First-principles data

MnRhPtZn in P4mm
functional: DFT (PBEsol)
density: 12.79 g/cc
Fermi-level density of states: 0.30 per eV per atom

LiSiBO4 in R3
functional: r2SCAN meta-GGA
density: 2.82 g/cc
energy above the lowest-energy combination of other phases: 28 meV/atom
atomisation energy per atom: 6.14 eV/atom

K2TlBiCl6 in P21
functional: r²SCAN+rVV10
density: 3.81 g/cc
energy above the lowest-energy combination of other phases: 29 meV/atom
atomisation energy per atom: 3.14 eV/atom

Rb3InH6 in P2_1/c
functional: r2SCAN meta-GGA
density: 3.24 g/cc
energy above the lowest-energy combination of other phases: 46 meV/atom
atomisation energy per atom: 2.02 eV/atom

VRe3 in Ama2, no spin
functional: DFT (PBE)
density: 17.20 g/cc
atomisation energy per atom: 7.34 eV/atom
Fermi-level density of states: 0.97 per eV per atom

thortveitite-type In2Ge2O7 in C2/m
functional: r2SCAN meta-GGA
density: 5.66 g/cc
energy above the lowest-energy combination of other phases: -5 meV/atom
atomisation energy per atom: 4.79 eV/atom

KRh2AsTe in P4/nmm
functional: r2SCAN meta-GGA
density: 6.37 g/cc
energy above the lowest-energy combination of other phases: 124 meV/atom
atomisation energy per atom: 3.98 eV/atom
Fermi-level density of states: 0.57 per eV per atom

Sr3CrN3 in P63/m
functional: r2SCAN meta-GGA
density: 4.33 g/cc
energy above the lowest-energy combination of other phases: -44 meV/atom
atomisation energy per atom: 4.30 eV/atom
Fermi-level density of states: 0.124 per eV per atom